DFT results

At the PBEsol on HSE06 geometries level, Zr-site Sn in monoclinic zirconium oxide (charge -1, spin 1/2, about C1 symmetry, nucleus: Zr with 7 O at 2.07 to 2.27 Å, 3.52 Å from the atom with the most spin) (remark: this charge is never the stable one) shows a CQ(⁹¹Zr) of -20.8 MHz and a N↑ − N↓ in the atom's Voronoi cell of 0.019 electrons.